crystal	space group	case	functional	remark	workfunction [eV]
AuAsTe	Cm	(010) face, 8.0 Å thick film	hybrid DFT (HSE06)	-	4.6
HgAsP	P3m1	(11-20) surface, 10.5 Å film	DFT (PBEsol)	-	4.7
SrAg2GaS4	I-42m	(100) surface, 10.1 Å film	hybrid DFT (HSE06)	-	6.4
HfNb4N5	I4/m	(100) surface, 3.5 Å film	DFT (PBEsol)	-	3.4
BaAg2Al	P63/mmc	(10-10) face, 4.0 Å thick film	HSE03+SOC	-	3.4
SrRuIrSi2	I-4m2	(100) surface, 10.4 Å film	DFT (r2SCAN)	-	4.0
Y2RhSi2	C2/m	(010) surface, 8.3 Å film	WC	-	3.3
LaYRuPd	F-43m	(110) face, 4.9 Å thick film	DFT (r2SCAN)	-	3.0
SrSn5Te6	C2/m	(010) face, 6.7 Å thick film	DFT (PBEsol)	doubtful	4.6
Nb2VSi2	P4/mbm	(101) surface, 12.4 Å film	HISS	-	3.9
Ti4C2SSe	P-6m2	(11-20) face, 4.8 Å thick film	DFT (LDA)	-	4.3
Nb5W3	P4/mmm	(110) surface, 11.4 Å film	hybrid DFT (HSE06)	-	4.7